| formula | system | theory | remark | result |
|---|---|---|---|---|
| vacuum-separated ZrO₂ (211) slab containing 4 cation planes and constructed from the antipolar orthorhombic structure (space group Pbca) | Miller indices referred to a 10.1 × 5.3 × 5.1 Å cell, clean surface | r2SCAN+rVV10 | this method missed its lab check | deviation of the cation interplanar spacing d_1,2 from its bulk value (planes indexed from the surface, averaged over the two film surfaces) 0.4 %; deviation of the cation interplanar spacing d_2,3 from its bulk value (planes indexed from the surface, averaged over the two film surfaces) 0.3 % |
| a free-standing (111) film of 5 cation layers cut from polar orthorhombic (Pca21) HfO2 | polar axis c, at -1.5% biaxial strain, with 1 × (OH⁻ added on the positive face and H⁺ added on the negative face) per 44 Å² cell | r2SCAN+rVV10 | not checked against measurements | cation interlayer relaxation Δd_1,2 vs. bulk (counted from the P+ surface) 0.2 %; cation interlayer relaxation Δd_2,3 vs. bulk (counted from the P+ surface) -0.2 %; cation interlayer relaxation Δd_3,4 vs. bulk (counted from the P+ surface) 0.2 %; cation interlayer relaxation Δd_4,5 vs. bulk (counted from the P+ surface) -0.3 % |
| free-standing (101) slab of tetragonal (P42/nmc) Hf₀.₅Zr₀.₅O₂ with 5 cation layers | clean film at a biaxial strain of +3%, Hf planes alternating with Zr planes, indexed to a 3.6 × 3.6 × 5.2 Å bulk cell | r2SCAN+rVV10 | this method missed its lab check; it may have no barrier to the lower form; only metastable | cation interlayer relaxation Δd_1,2 vs. bulk (counted from the P+ surface) -1.1 %; cation interlayer relaxation Δd_2,3 vs. bulk (counted from the P+ surface) 0.2 %; cation interlayer relaxation Δd_3,4 vs. bulk (counted from the P+ surface) 0.4 %; cation interlayer relaxation Δd_4,5 vs. bulk (counted from the P+ surface) -0.9 % |